{"compound": "bare monoclinic HfO2(001)", "system": "C atom (in C5HF6O2; bonded to O and 2 C, and to O of the surface) of reacted hexafluoroacetylacetone (enol) (split into C5HF6O2 (on Hf and O) and H (on O)), coverage 0.95 per nm²", "method": "HSE06 ΔSCF on r2SCAN+rVV10 geometries", "remark": "its lab check passed, but had no case like this; the surface is metastable, as it has a lower form; other products may be lower", "C 1s binding energy (referenced to the vacuum level of the adsorbate-free surface, calibrated to one measured line) [eV]": 294.07}